Computed values

When an O atom (bonded to 3 Ga; 1.92 Å from the defect) at interstitial H (charge -1; as a hydroxyl; nearest metals Ga at 2.5 Å, Ga at 2.5 Å, Ga at 2.5 Å, Zn at 2.6 Å and Ga at 3.2 Å) in gallium zinc oxide (amorphous, 5 Ga per 1 Zn) is calculated with DFT-r2SCAN (remark: not checked against measurements; a learned potential made the glass; metals trap two of the electrons; without the cell's charged background, about 0.2 eV higher per unit of positive charge; with the core hole its sign may differ), the initial-state O 1s binding-energy shift (relative to its element's mean in the defect-free film) is 0.01 eV and the initial-state O 1s binding-energy shift (relative to the same atom without the defect) is -0.28 eV.

We ran DFT-r2SCAN on an O atom (bonded to 2 In, 1 Ga and 1 Zn; 2.52 Å from the defect) at an O vacancy (charge 0; the missing O was bonded to 1 In, 2 Ga and 1 Zn; nearest metals Ga at 1.8 Å, In at 1.8 Å, Zn at 2.5 Å, Ga at 2.5 Å and Ga at 3.5 Å) in amorphous indium gallium zinc oxide with an atomic ratio of In:Ga:Zn = 3:2:1 (remark: not checked against measurements; a learned potential made the glass; with the core hole its sign may differ) and found that its initial-state O 1s binding-energy shift (relative to its element's mean in the defect-free film) is 0.47 eV and its initial-state O 1s binding-energy shift (relative to the same atom without the defect) is 0.31 eV.

We ran DFT-r2SCAN on an O atom (neighbours Ga at 1.92 Å (which has 4 O), Ga at 1.97 Å (5 O), Ga at 1.98 Å (4 O), In at 2.43 Å (6 O)) in amorphous indium gallium zinc oxide with an atomic ratio of In:Ga:Zn = 2:3:1 (defect-free, melt-quenched sample 6) (remark: not checked against measurements; a learned potential made the glass) and found that its initial-state O 1s binding-energy shift (relative to its element's mean in the defect-free film) is 0.55 eV.

When an O atom (bonded to 4 In; 3.34 Å from the defect) at an O vacancy holding one H (charge -1; as H on metal; the missing O was bonded to 1 In, 1 Ga and 1 Zn; nearest metals Zn at 1.5 Å, Ga at 1.8 Å, In at 2.0 Å, Ga at 2.7 Å and Zn at 3.5 Å) in amorphous indium gallium zinc oxide with an atomic ratio of In:Ga:Zn = 2:1:1 is calculated with DFT-r2SCAN (remark: not checked against measurements; a learned potential made the glass; the structure isn't a minimum in HSE06; it may ionize in a larger cell; metals trap two of the electrons, and in HSE06 such forms are almost never as stable as charge +1; without the cell's charged background, about 0.2 eV higher per unit of positive charge; with the core hole its sign may differ), the initial-state O 1s binding-energy shift (relative to its element's mean in the defect-free film) is 0.08 eV and the initial-state O 1s binding-energy shift (relative to the same atom without the defect) is 0.07 eV.

When an O atom (bonded to 2 In and 2 Zn; 3.26 Å from the defect) at an O vacancy (charge 0; the missing O was bonded to 3 In and 1 Ga; nearest metals In at 1.9 Å, In at 2.1 Å, In at 2.3 Å, Ga at 2.9 Å and Zn at 3.3 Å) in amorphous In-Ga-Zn oxide (In:Ga:Zn = 3:1:2) is calculated with DFT-r2SCAN (remark: not checked against measurements; a learned potential made the glass; with the core hole its sign may differ), the initial-state O 1s binding-energy shift (relative to its element's mean in the defect-free film) is 0.26 eV and the initial-state O 1s binding-energy shift (relative to the same atom without the defect) is -0.26 eV.

We ran DFT-r2SCAN on an O atom (bonded to 3 Ga; 3.00 Å from the defect) at interstitial H (charge -1; as a hydroxyl; nearest metals Ga at 2.4 Å, Ga at 2.4 Å, Ga at 2.9 Å, Ga at 3.3 Å and Ga at 3.4 Å) in amorphous Ga2O3 (remark: not checked against measurements; a learned potential made the glass; metals trap two of the electrons; includes a lasting rearrangement of the glass; without the cell's charged background, about 0.2 eV higher per unit of positive charge; with the core hole its sign may differ) and found that its initial-state O 1s binding-energy shift (relative to its element's mean in the defect-free film) is -0.33 eV and its initial-state O 1s binding-energy shift (relative to the same atom without the defect) is -0.46 eV.

We ran DFT-r2SCAN on an O atom (bonded to 1 In and 3 Zn; 3.82 Å from the defect) at interstitial H (charge +1; as a hydroxyl; nearest metals In at 2.5 Å, Ga at 2.5 Å, Zn at 2.9 Å, In at 2.9 Å and In at 3.1 Å) in amorphous indium gallium zinc oxide with an atomic ratio of In:Ga:Zn = 5:1:3 (remark: not checked against measurements; a learned potential made the glass; includes a lasting rearrangement of the glass; without the cell's charged background, about 0.2 eV higher per unit of positive charge; with the core hole its sign may differ) and found that its initial-state O 1s binding-energy shift (relative to its element's mean in the defect-free film) is -0.03 eV and its initial-state O 1s binding-energy shift (relative to the same atom without the defect) is 0.01 eV.

We ran DFT-r2SCAN on an O atom (bonded to 2 Ga; to 1 In and 2 Ga without the defect; 3.74 Å from the defect) at interstitial H (charge -1; as a hydroxyl; nearest metals Ga at 2.4 Å, Ga at 2.5 Å, In at 2.5 Å, Ga at 3.3 Å and Ga at 3.5 Å) in amorphous In-Ga-Zn oxide (In:Ga:Zn = 1:4:1) (remark: not checked against measurements; a learned potential made the glass; the structure isn't a minimum in HSE06; metals trap two of the electrons, and in HSE06 such forms are almost never as stable as charge +1; includes a lasting rearrangement of the glass; without the cell's charged background, about 0.2 eV higher per unit of positive charge; with the core hole its sign may differ) and found that its initial-state O 1s binding-energy shift (relative to its element's mean in the defect-free film) is -0.52 eV and its initial-state O 1s binding-energy shift (relative to the same atom without the defect) is -1.39 eV.

When an O atom (bonded to 2 In and 2 Zn; 3.03 Å from the defect) at an O vacancy with one H 3.3 Å away (charge -1; as H on metal; the missing O was bonded to 3 In and 1 Zn; the metals nearest to the vacant site are In at 1.8 Å, In at 1.9 Å, In at 2.0 Å, In at 3.4 Å and In at 3.5 Å) in indium zinc oxide (amorphous, 2 In per 1 Zn) is calculated with DFT-r2SCAN (remark: not checked against measurements; a learned potential made the glass; metals trap two of the electrons, and in HSE06 such forms are almost never as stable as charge +1; without the cell's charged background, about 0.2 eV higher per unit of positive charge; with the core hole its sign may differ), the initial-state O 1s binding-energy shift (relative to its element's mean in the defect-free film) is 0.05 eV and the initial-state O 1s binding-energy shift (relative to the same atom without the defect) is -0.01 eV.

When an O atom (bonded to 1 In, 1 Ga and 1 Zn; 2.28 Å from the defect) at an O vacancy with one H 3.9 Å away (charge -1; as H on metal; the missing O was bonded to 2 Ga and 1 Zn; the metals nearest to the vacant site are Ga at 1.3 Å, Ga at 2.1 Å, In at 2.1 Å, Ga at 3.3 Å and Ga at 3.4 Å) in amorphous indium gallium zinc oxide with an atomic ratio of In:Ga:Zn = 1:2:1 is calculated with DFT-r2SCAN (remark: not checked against measurements; a learned potential made the glass; metals trap two of the electrons, and in HSE06 such forms are almost never as stable as charge +1; without the cell's charged background, about 0.2 eV higher per unit of positive charge; with the core hole its sign may differ), the initial-state O 1s binding-energy shift (relative to its element's mean in the defect-free film) is -0.30 eV and the initial-state O 1s binding-energy shift (relative to the same atom without the defect) is -0.37 eV.

When an O atom (bonded to 2 In and 2 Zn; 3.39 Å from the defect) at interstitial H (charge -1; as a hydroxyl; nearest metals Zn at 2.4 Å, Zn at 2.4 Å, Zn at 2.4 Å, Ga at 2.6 Å and In at 2.7 Å) in amorphous indium gallium zinc oxide with an atomic ratio of In:Ga:Zn = 5:1:6 is calculated with DFT-r2SCAN (remark: not checked against measurements; a learned potential made the glass; it may ionize in a larger cell; metals trap two of the electrons, and in HSE06 such forms are almost never as stable as charge +1; includes a lasting rearrangement of the glass; without the cell's charged background, about 0.2 eV higher per unit of positive charge; with the core hole its sign may differ), the initial-state O 1s binding-energy shift (relative to its element's mean in the defect-free film) is 0.57 eV and the initial-state O 1s binding-energy shift (relative to the same atom without the defect) is 0.34 eV.

We ran DFT-r2SCAN on an O atom (bonded to 4 In; 2.32 Å from the defect) at interstitial H (charge +1; as a hydroxyl; nearest metals In at 2.3 Å, In at 2.5 Å, In at 2.8 Å, In at 2.8 Å and In at 2.8 Å) in indium gallium oxide (amorphous, 2 In per 1 Ga) (remark: not checked against measurements; a learned potential made the glass; without the cell's charged background, about 0.2 eV higher per unit of positive charge; with the core hole its sign may differ) and found that its initial-state O 1s binding-energy shift (relative to its element's mean in the defect-free film) is -0.26 eV and its initial-state O 1s binding-energy shift (relative to the same atom without the defect) is 0.01 eV.

When an O atom (bonded to 4 In; 3.12 Å from the defect) at an O vacancy (charge +2; the missing O was bonded to 3 In; nearest metals In at 2.3 Å, In at 2.3 Å, In at 2.6 Å, In at 3.0 Å and In at 3.5 Å) in amorphous In2O3 is calculated with DFT-r2SCAN (remark: not checked against measurements; a learned potential made the glass; includes a lasting rearrangement of the glass; without the cell's charged background, about 0.2 eV higher per unit of positive charge; with the core hole its sign may differ), the initial-state O 1s binding-energy shift (relative to its element's mean in the defect-free film) is 0.28 eV and the initial-state O 1s binding-energy shift (relative to the same atom without the defect) is -0.02 eV.

We ran DFT-r2SCAN on an O atom (bonded to 2 In and 1 Ga; to 3 In and 1 Ga without the defect; 2.62 Å from the defect) at an O vacancy (charge 0; the missing O was bonded to 3 In and 1 Ga; nearest metals In at 1.5 Å, In at 2.4 Å, Ga at 2.5 Å, In at 2.6 Å and In at 2.8 Å) in indium gallium oxide (amorphous, 3 In per 1 Ga) (remark: not checked against measurements; a learned potential made the glass; it may ionize in a larger cell; includes a lasting rearrangement of the glass; with the core hole its sign may differ) and found that its initial-state O 1s binding-energy shift (relative to its element's mean in the defect-free film) is -0.20 eV and its initial-state O 1s binding-energy shift (relative to the same atom without the defect) is -0.10 eV.

When an O atom (bonded to 4 In; 2.50 Å from the defect) at an O vacancy holding one H (charge -1; as H on metal; the missing O was bonded to 4 In; nearest metals In at 2.0 Å, In at 2.2 Å, In at 2.3 Å, In at 2.4 Å and Zn at 3.3 Å) in indium zinc oxide (amorphous, 5 In per 1 Zn) is calculated with DFT-r2SCAN (remark: not checked against measurements; a learned potential made the glass; it may ionize in a larger cell; metals trap two of the electrons, and in HSE06 such forms are almost never as stable as charge +1; without the cell's charged background, about 0.2 eV higher per unit of positive charge; with the core hole its sign may differ), the initial-state O 1s binding-energy shift (relative to its element's mean in the defect-free film) is 0.12 eV and the initial-state O 1s binding-energy shift (relative to the same atom without the defect) is -0.17 eV.

When an O atom (bonded to 1 In, 1 Ga and 1 Zn; 3.31 Å from the defect) at an O vacancy holding two H (charge +2; as one H on metal and a hydroxyl; the missing O was bonded to 2 In and 2 Zn; nearest metals In at 1.9 Å, Zn at 2.1 Å, Zn at 2.2 Å, Ga at 3.1 Å and In at 3.2 Å) in amorphous indium gallium zinc oxide with an atomic ratio of In:Ga:Zn = 1:1:4 is calculated with DFT-r2SCAN (remark: not checked against measurements; a learned potential made the glass; without the cell's charged background, about 0.2 eV higher per unit of positive charge; with the core hole its sign may differ), the initial-state O 1s binding-energy shift (relative to its element's mean in the defect-free film) is -0.08 eV and the initial-state O 1s binding-energy shift (relative to the same atom without the defect) is 0.28 eV.

When an O atom (bonded to 1 Ga and 3 Zn; 3.23 Å from the defect) at an O vacancy (charge 0; the missing O was bonded to 2 Ga and 1 Zn; nearest metals Zn at 1.5 Å, Ga at 1.9 Å, Ga at 2.4 Å, Zn at 3.2 Å and Zn at 3.4 Å) in gallium zinc oxide (amorphous, 1 Ga per 2 Zn) is calculated with DFT-r2SCAN (remark: not checked against measurements; a learned potential made the glass; with the core hole its sign may differ), the initial-state O 1s binding-energy shift (relative to its element's mean in the defect-free film) is 0.51 eV and the initial-state O 1s binding-energy shift (relative to the same atom without the defect) is -0.15 eV.

We ran DFT-r2SCAN on an O atom (bonded to 2 Ga and 1 Zn; 3.64 Å from the defect) at an O vacancy holding one H (charge +1; as H on metal; the missing O was bonded to 2 Ga and 1 Zn; nearest metals Ga at 1.7 Å, Zn at 1.8 Å, Ga at 3.0 Å, Zn at 3.3 Å and Ga at 3.5 Å) in gallium zinc oxide (amorphous, 2 Ga per 1 Zn) (remark: not checked against measurements; a learned potential made the glass; without the cell's charged background, about 0.2 eV higher per unit of positive charge; with the core hole its sign may differ) and found that its initial-state O 1s binding-energy shift (relative to its element's mean in the defect-free film) is 0.07 eV and its initial-state O 1s binding-energy shift (relative to the same atom without the defect) is -0.06 eV.

We ran DFT-r2SCAN on an O atom (bonded to 3 Ga; 2.96 Å from the defect) at interstitial H (charge -1; as H on metal; nearest metals Ga at 1.6 Å, In at 2.3 Å, Ga at 3.0 Å, In at 3.1 Å and Ga at 3.2 Å) in indium gallium oxide (amorphous, 1 In per 5 Ga) (remark: not checked against measurements; a learned potential made the glass; usually not the lowest form at this charge; without the cell's charged background, about 0.2 eV higher per unit of positive charge; with the core hole its sign may differ) and found that its initial-state O 1s binding-energy shift (relative to its element's mean in the defect-free film) is 0.40 eV and its initial-state O 1s binding-energy shift (relative to the same atom without the defect) is -0.06 eV.

We ran DFT-r2SCAN on an O atom (bonded to 4 In; 2.46 Å from the defect) at interstitial H (charge -1; as a hydroxyl; nearest metals Ga at 2.4 Å, In at 2.7 Å, In at 2.7 Å, In at 2.9 Å and In at 3.1 Å) in amorphous In-Ga-Zn oxide (In:Ga:Zn = 4:1:1) (remark: not checked against measurements; a learned potential made the glass; metals trap two of the electrons, and in HSE06 such forms are almost never as stable as charge +1; includes a lasting rearrangement of the glass; without the cell's charged background, about 0.2 eV higher per unit of positive charge; with the core hole its sign may differ) and found that its initial-state O 1s binding-energy shift (relative to its element's mean in the defect-free film) is 0.47 eV and its initial-state O 1s binding-energy shift (relative to the same atom without the defect) is 0.38 eV.

When an O atom (bonded to 1 In and 2 Ga; 3.38 Å from the defect) at an O vacancy (charge 0; the missing O was bonded to 2 In and 1 Ga; nearest metals Ga at 1.4 Å, In at 2.1 Å, In at 2.5 Å, Ga at 2.9 Å and Ga at 3.3 Å) in indium gallium oxide (amorphous, 1 In per 2 Ga) is calculated with DFT-r2SCAN (remark: not checked against measurements; a learned potential made the glass; with the core hole its sign may differ), the initial-state O 1s binding-energy shift (relative to its element's mean in the defect-free film) is -0.48 eV and the initial-state O 1s binding-energy shift (relative to the same atom without the defect) is 0.09 eV.

When an O atom (bonded to 1 Ga and 2 Zn; 2.67 Å from the defect) at an O vacancy with one H 2.7 Å away (charge -1; as H on metal; the missing O was bonded to 2 In and 1 Zn; the metals nearest to the vacant site are Zn at 1.7 Å, In at 1.7 Å, In at 2.3 Å, Zn at 3.2 Å and In at 3.3 Å) in InGaZnO4 in a low-density amorphous state at 5.53 g/cm³ is calculated with DFT-r2SCAN (remark: not checked against measurements; a learned potential made the glass; metals trap two of the electrons, and in HSE06 such forms are almost never as stable as charge +1; without the cell's charged background, about 0.2 eV higher per unit of positive charge; with the core hole its sign may differ), the initial-state O 1s binding-energy shift (relative to its element's mean in the defect-free film) is -0.10 eV and the initial-state O 1s binding-energy shift (relative to the same atom without the defect) is -0.15 eV.

When an O atom (bonded to 1 Ga and 2 Zn; 2.97 Å from the defect) at an O vacancy holding one H (charge -1; as H on metal; the missing O was bonded to 2 In and 2 Zn; nearest metals Zn at 1.8 Å, Zn at 1.9 Å, In at 2.4 Å, In at 3.1 Å and Zn at 3.5 Å) in amorphous indium gallium zinc oxide with an atomic ratio of In:Ga:Zn = 2:1:3 is calculated with DFT-r2SCAN (remark: not checked against measurements; a learned potential made the glass; the structure isn't a minimum in HSE06; it may ionize in a larger cell; metals trap two of the electrons, and in HSE06 such forms are almost never as stable as charge +1; without the cell's charged background, about 0.2 eV higher per unit of positive charge; with the core hole its sign may differ), the initial-state O 1s binding-energy shift (relative to its element's mean in the defect-free film) is 0.26 eV and the initial-state O 1s binding-energy shift (relative to the same atom without the defect) is -0.12 eV.

We ran DFT-r2SCAN on an O atom (bonded to 1 In and 2 Ga; 3.35 Å from the defect) at an O vacancy (charge 0; the missing O was bonded to 2 In and 1 Ga; nearest metals Ga at 1.6 Å, In at 2.0 Å, In at 2.3 Å, In at 3.6 Å and In at 3.7 Å) in indium gallium oxide (amorphous, 1 In per 1 Ga) (remark: not checked against measurements; a learned potential made the glass; with the core hole its sign may differ) and found that its initial-state O 1s binding-energy shift (relative to its element's mean in the defect-free film) is 0.33 eV and its initial-state O 1s binding-energy shift (relative to the same atom without the defect) is -0.02 eV.

When an O atom (bonded to 1 In and 2 Zn; 2.94 Å from the defect) at interstitial H (charge +1; as a hydroxyl; nearest metals Zn at 2.2 Å, In at 2.5 Å, In at 2.7 Å, Zn at 2.8 Å and Zn at 2.9 Å) in indium zinc oxide (amorphous, 1 In per 2 Zn) is calculated with DFT-r2SCAN (remark: not checked against measurements; a learned potential made the glass; without the cell's charged background, about 0.2 eV higher per unit of positive charge; with the core hole its sign may differ), the initial-state O 1s binding-energy shift (relative to its element's mean in the defect-free film) is -0.24 eV and the initial-state O 1s binding-energy shift (relative to the same atom without the defect) is 0.13 eV.

When an O atom (bonded to 1 Ga and 2 Zn; 2.41 Å from the defect) at an O vacancy with one H 2.4 Å away (charge -1; as H on metal; the missing O was bonded to 1 Ga and 2 Zn; the metals nearest to the vacant site are Ga at 1.4 Å, Zn at 1.6 Å, Zn at 1.7 Å, Ga at 3.3 Å and Ga at 3.4 Å) in gallium zinc oxide (amorphous, 1 Ga per 1 Zn) is calculated with DFT-r2SCAN (remark: not checked against measurements; a learned potential made the glass; metals trap two of the electrons; without the cell's charged background, about 0.2 eV higher per unit of positive charge; with the core hole its sign may differ), the initial-state O 1s binding-energy shift (relative to its element's mean in the defect-free film) is -0.41 eV and the initial-state O 1s binding-energy shift (relative to the same atom without the defect) is -0.39 eV.

We ran DFT-r2SCAN on an O atom (bonded to 2 Ga and 1 Zn; 3.18 Å from the defect) at interstitial H (charge -1; as H on metal; nearest metals Zn at 1.6 Å, Zn at 1.8 Å, Zn at 3.1 Å, Zn at 3.2 Å and Ga at 3.3 Å) in gallium zinc oxide (amorphous, 1 Ga per 5 Zn) (remark: not checked against measurements; a learned potential made the glass; usually not the lowest form at this charge; without the cell's charged background, about 0.2 eV higher per unit of positive charge; with the core hole its sign may differ) and found that its initial-state O 1s binding-energy shift (relative to its element's mean in the defect-free film) is 0.00 eV and its initial-state O 1s binding-energy shift (relative to the same atom without the defect) is -0.02 eV.

When an O vacancy holding two H (charge 0) in amorphous indium gallium zinc oxide with an atomic ratio of In:Ga:Zn = 4:2:3 is calculated with DFT-r2SCAN (remark: not checked against measurements; a learned potential made the glass; with the core hole its sign may differ), the initial-state O 1s binding-energy shift (averaged over the O within 4 Å of the defect, relative to the same atoms without it, mean over 6 sites) is 0.00 eV, the initial-state O 1s binding-energy shift (averaged over the O within 4 Å of the defect, relative to the same atoms without it, lowest of 6 sites) is -0.15 eV, the initial-state O 1s binding-energy shift (averaged over the O within 4 Å of the defect, relative to the same atoms without it, highest of 6 sites) is 0.08 eV and the scatter (1σ) of the initial-state O 1s binding-energy shift (among 6 sites, each averaged over the O within 4 Å of the defect, relative to the same atoms without it) is 0.09 eV.